Relaxed structures from a DFT study of the gas-phase protolysis ScCp2Cl + HI → ScCpClI + CpH

They can include metastable forms and fragments. Learned potentials proposed many of the starting structures.

The products' complex (10 C, 1 Cl, 11 H, 1 I and 1 Sc atoms, singlet), relaxed in ωB97X-D3(BJ):
24
pbc="F F F"
Sc -0.205 0.5 0.674
C -0.044 2.844 0.092
H -0.76 3.524 0.552
C -0.228 2.148 -1.129
H -1.107 2.212 -1.771
C 0.915 1.341 -1.344
H 1.094 0.705 -2.211
C 1.798 1.524 -0.248
H 2.756 1.025 -0.098
C 1.208 2.463 0.632
H 1.622 2.791 1.585
C 0.7 -1.725 -0.643
H 1.661 -1.533 -1.122
C 0.513 -2.302 0.57
H 1.29 -2.633 1.26
C -0.963 -2.448 0.83
H -1.236 -3.52 0.868
C -1.597 -1.804 -0.376
H -2.672 -1.71 -0.523
C -0.624 -1.412 -1.237
H -0.78 -0.96 -2.217
Cl 0.746 0.015 2.757
I -2.796 0.975 1.304
H -1.293 -2.021 1.794
